DFT results

Within r2SCAN, an O atom (bonded to 3 Ga; 3.04 Å from the defect) at an O vacancy (charge +2; the missing O was bonded to 3 Ga; nearest metals Ga at 1.9 Å, Ga at 2.1 Å, Ga at 2.4 Å, Ga at 3.5 Å and Ga at 3.5 Å) in Ga2O3 with an amorphous structure (remark: such values missed their lab check; a learned potential made the glass) is found to have a quadrupole coupling C_Q of ¹⁷O of 4.47 MHz and a field-gradient asymmetry η of 0.67. An O atom (bonded to 2 Ga and 2 Zn; 2.89 Å from the defect) at interstitial H (charge -1; as H on metal; nearest metals Ga at 1.5 Å, Zn at 2.2 Å, Ga at 2.7 Å, Ga at 3.0 Å and Ga at 3.3 Å) in amorphous gallium-zinc oxide (5:1 Ga:Zn) was studied in r2SCAN (remark: such values missed their lab check; a learned potential made the glass; usually not the lowest form at this charge; includes a lasting rearrangement of the glass), where its quadrupole coupling C_Q of ¹⁷O equals 4.85 MHz and its field-gradient asymmetry η equals 0.75.